First-principles data

Calculations on Bi-doped anatase TiO2 with 1 Bi on the Ti sublattice and 1 H at interstitial sites per 8 f.u. (lowest in energy of the arrangements tried, cell shape and volume relaxed, space group P1, parent anatase cell axes with a ≤ b) with r2SCAN+rVV10 (remark: this method missed its lab check; the cell is polar, so this may be a frozen ferroelectric's response) yield a soft-mode fraction of the ionic dielectric constant along c of 0.13.